| crystal | system | theory | length of the shortest germanium–germanium bond [angstrom] | maximum bond distance r_max(Ge–Ge) [angstrom] | germanium–carbon bond distance to the adsorbate [angstrom] |
|---|---|---|---|---|---|
| clean Ge(100)-p(2×2) with buckled dimers | surface Ge atom (bonded to 3 Ge, and to C of the adsorbate; 0.5 Å below the adsorbate-free surface's top heavy atom) beside intact adsorbed acetone, coverage 0.78 per nm² | r2SCAN+rVV10 | 2.44 | 2.45 | 2.09 |